compound & space group & case & theory & remark & result \\
\hline
Ba$_4$Y$_3$LuO$_{10}$ & Cm, #8 & (010) biaxial strain, ε = -3% & PBEsol & - & total energy per atom referenced to zero strain 16.34 meV per atom; mean in-plane stress σ$_∥$ (positive = tensile) -4.974 GPa \\
Sn$_2$GeSe$_3$ & P3m1, #156 & - & r²SCAN & - & elastic modulus C$_{33}$ 26.78 GPa; elastic modulus C$_{44}$ 22.70 GPa; ν (Hill average) 0.257; speed of sound (longitudinal, polycrystalline) 3.120 km s⁻¹; v$_t$ (polycrystal) 1.783 km s⁻¹; elastic Debye temperature θ$_D$ 197.9 K \\
YAlB & Cmcm & - & OFR2 & - & E$_{form}$ -0.32 eV/atom \\
In$_4$Al$_2$NP$_5$ & Pm, #6 & - & r²SCAN & - & E$_{form}$ -0.38 eV/atom \\
Au$_6$ZnCu$_2$ & P$\bar{1}$, #2 & - & vdW-DF3-opt1 & - & cell volume per atom 15.6 Å^3/atom \\
CuAl3P2Se2 & P-4m2 & - & LDA & - & bulk modulus B 85 GPa \\
BaPdO$_3$ & P6$_3$mc, #186 & - & HSE06 & doubtful & hole effective mass m$_h$* harmonically averaged over directions 3.408 m₀ \\
HfTiGe$_2$O$_8$ & I$\bar{4}$, #82 & at a pressure of 2 GPa & r²SCAN & - & calculated min. direct gap 3.076 eV \\
Hf$_4$NbMoC$_6$ & C2/m, #12 & - & HSE06 & - & cell volume per atom 11.8 Å^3/atom \\
vanadium disulfide & R$\bar{3}$m, #166 & (0001) biaxial strain, ε = -0.8% & r2SCAN+D3(BJ) & - & N(E) within ~0.2 eV of E$_F$ 0.333 states/eV per atom; average Fermi velocity 3.954 10⁵ m/s; spin polarization near E$_F$ -5.87 %; largest single-site spin moment (m$_{max}$) 0.791 μ_B; total energy per atom referenced to zero strain 11.17 meV per atom; mean in-plane stress σ$_∥$ (positive = tensile) -3.771 GPa \\
Pb$_2$CdSe$_2$Te & P3m1, #156 & - & r²SCAN & without LO-TO splitting & maximum zone-center phonon frequency (no LO-TO splitting) 148 1/cm \\
La$_2$Sc$_2$Ge$_2$N & I4/mmm, #139 & - & PBEsol & without LO-TO splitting & maximum zone-center phonon frequency (no LO-TO splitting) 453 1/cm \\